Simulation summary

rVV10 predicts that Fe3Si (space group Fm-3m) has an elastic constant C33 of 275 GPa, an elastic constant C44 of 148 GPa and an elastic constant C66 of 148 GPa. Experiment gives it a C44 of 135 GPa (single crystal, 293 K, ultrasonic).
r2SCAN0 gives rhombohedral KAl3(SO4)2(OH)6 (space group R-3m) an elastic constant C33 of 70.9 GPa, an elastic constant C44 of 45.2 GPa and an elastic constant C66 of 74.3 GPa.
AM05 gives cubic Hf3N4 (space group I-43d) an elastic constant C33 of 474 GPa, an elastic constant C44 of 148 GPa and an elastic constant C66 of 148 GPa.
vdW-DF-cx predicts that triclinic NaCaB5O6(OH)6·5H2O (space group P-1) has an elastic constant C33 of 64.9 GPa, an elastic constant C44 of 19.1 GPa and an elastic constant C66 of 14.2 GPa.
HSE06 gives BaMnF4 (space group Cmc21) an elastic constant C33 of 73.9 GPa, an elastic constant C44 of 19.5 GPa and an elastic constant C66 of 21.3 GPa.
revPBE predicts that scheelite zirconium germanate has an elastic constant C33 of 248 GPa, an elastic constant C44 of 58.0 GPa and an elastic constant C66 of 89.9 GPa.
optB86b-vdW gives monoclinic Cu2GeS3 (space group Cc) an elastic constant C33 of 131 GPa, an elastic constant C44 of 26.8 GPa and an elastic constant C66 of 37.6 GPa.
LAK predicts that orthorhombic YCu2 (space group Imma) has an elastic constant C33 of 108 GPa, an elastic constant C44 of 13.8 GPa and an elastic constant C66 of 9.1 GPa.